DFT results

Compound, Case, Functional, Remark, Quadrupole coupling C_Q of ⁶⁷Zn [MHz], Field-gradient asymmetry η
amorphous InGaZnO4 of low density (5.53 g/cm³), "Zn atom (bonded to 5 O at 1.90 to 2.18 Å), defect-free, quenched sample 6", r²SCAN, such values missed their lab check; a learned potential made the glass, -10.5, 0.58